DFT results

Task: estimate the PBEsol result for Ir6Zn3AlGa2 (Immm, No. 71).
Answer: bulk modulus B 246 GPa

Q: What does PET-OMat-S (machine-learned potential) give for Ba2AlTaO6 (Fm-3m, No. 225)?
A: The bulk modulus B is 162 GPa.

Q: What does PBEsol give for MgBeZn2Te4 (P3m1, No. 156)?
A: The bulk modulus B is 47 GPa.

Q: What does r2SCAN give for Lu3GeSe2 (Immm, No. 71)?
A: The bulk modulus B is 81 GPa.